Calculated properties

When atomic Cl adsorbed on amorphous Al2O3 with 7.2 F per nm² (coverage of 0.90 nm⁻²) is calculated with rev-vdW-DF2//r2SCAN+rVV10 (remark: not checked against measurements; one small patch, and a learned potential made the glass; the surface is metastable, as it has a lower form; a bond of the surface opens), the adsorption energy E_ads (negative = exothermic) is -0.87 eV and the E(adsorbate/surface) − E(surface) − ½E(Cl2) is 0.55 eV.
When SiCl4 on bare C-type (bixbyite) In2O3(111) (0.56 intact molecules per nm²) is calculated with HSE06-D3//r2SCAN+rVV10 (remark: not checked against measurements; at best metastable, as a reacted form is lower in r2SCAN+rVV10), the adsorption energy E_ads (negative = exothermic) is -0.84 eV.
We ran r2SCAN+rVV10 on HF adsorbed on bare Cu(111) (coverage 1.14 per nm², intact) (remark: this method missed its lab check) and found that its adsorption energy E_ads (negative = exothermic) is -0.21 eV.
When H2 adsorbed on Rh(111) precovered with 2.5 (Cp) per nm² (1.57 nm² cell) is calculated with RPBE//rev-vdW-DF2 (remark: the same calculation in rev-vdW-DF2 missed its lab check on clean surfaces; an adsorbed state may be short-lived), the E_ads (negative if bound) is 0.12 eV.
When H2S on a-SiO2 with 2.1 OSiMe3 and 2.1 OH per nm² (0.69 intact molecules per nm²) is calculated with RPA+rSE@PBEsol//r2SCAN+rVV10 (remark: not checked against measurements; one small patch, and a learned potential made the glass; the surface is metastable, as it has a lower form), the adsorption energy E_ads (negative = exothermic) is -0.32 eV.
When CH2CCCCH2(ads) on CoSi2(110) with Co/Si termination is calculated with RPBE//rev-vdW-DF2 (remark: the same calculation in rev-vdW-DF2 missed its lab check), the E_ads (negative if bound) is -1.86 eV and the formation energy ΔEf with respect to gaseous CH4 and H2 is 7.55 eV.
We ran rev-vdW-DF2 on Mo(CO)6(ads) on clean W(110) (0.88 intact molecules per nm²) (remark: the same calculation in r2SCAN+rVV10 missed its lab check; at best metastable, as a reacted form is lower in r2SCAN+rVV10) and found that its adsorption energy E_ads (negative = exothermic) is -4.55 eV.
We ran RPA+rSE@PBEsol//r2SCAN+rVV10 on SiCl4 on GaN(0001) terminated by a 3:1 mix of OH and H2O on the top Ga atoms (0.95 intact molecules per nm²) (remark: not checked against measurements; probably bound too strongly, as single excitations are large; partly dissociated, with a bond stretched by over 18%; the slab has an unscreened polarization field; the surface is metastable, as it has a lower form; at best metastable, as a reacted form is lower in r2SCAN+rVV10; a bond of the surface opens) and found that its adsorption energy E_ads (negative = exothermic) is -0.53 eV.
When N2O on unpassivated amorphous InGaZnO4 (0.86 intact molecules per nm²) is calculated with HSE06-D3//r2SCAN+rVV10 (remark: not checked against measurements; one small patch, and a learned potential made the glass), the adsorption energy E_ads (negative = exothermic) is -0.54 eV.
We ran r2SCAN+rVV10//rev-vdW-DF2 on NHNH adsorbed on Ru(0001) (remark: the same calculation in rev-vdW-DF2 missed its lab check) and found that its E_ads (negative if bound) is -2.87 eV and its formation energy ΔEf with respect to gaseous NH3 and H2 is 0.71 eV.
When C2H4 adsorbed on amorphous HfO2 with 6.7 OH per nm² (coverage 0.84 per nm², intact) is calculated with RPBE-D3//r2SCAN+rVV10 (remark: not checked against measurements; one small patch, and a learned potential made the glass), the adsorption energy E_ads (negative = exothermic) is -0.48 eV.
We ran r2SCAN+rVV10 on dimethylaluminium chloride adsorbed on Ge(100)-(2×1) terminated by one H on each dimer atom (0.78 intact molecules per nm²) (remark: not checked against measurements; counts from the monomer, though the vapour can be largely dimers) and found that its adsorption energy E_ads (negative = exothermic) is -0.68 eV.
When H2S on the 2×1 reconstructed Si(100) surface terminated by one H per dimer atom (0.85 intact molecules per nm²) is calculated with CCSD(T)-corrected RPA+rSE//r2SCAN+rVV10 (remark: not checked against measurements), the adsorption energy E_ads (negative = exothermic) is -0.21 eV.
When CH3CH2CH3* on the Si-terminated RhSi(011) surface (MnP structure type, axes b < a < c) is calculated with optB88-vdW//rev-vdW-DF2 (remark: the same calculation in rev-vdW-DF2 missed its lab check), the E_ads (negative if bound) is -0.44 eV and the formation energy ΔEf with respect to gaseous CH4 and H2 is 0.90 eV.
When Mo((CH3)3CN)2(N(CH3)2)2 adsorbed on Mo(110) precovered with 14.3 Zn per nm² (surface cell area 1.75 nm²) is calculated with r2SCAN+rVV10//rev-vdW-DF2 (remark: the same calculation in rev-vdW-DF2 missed its lab check on clean surfaces), the E_ads (negative if bound) is -1.74 eV.
We ran optB88-vdW//rev-vdW-DF2 on SiCl2F2 adsorbed on the (111) facet of NiSi2 with Si as the terminating layer (remark: the same calculation in rev-vdW-DF2 missed its lab check) and found that its E_ads (negative if bound) is -0.42 eV and its ΔEf [HF(g)/SiH4(g)/HCl(g)/H2(g) reference] is -4.71 eV.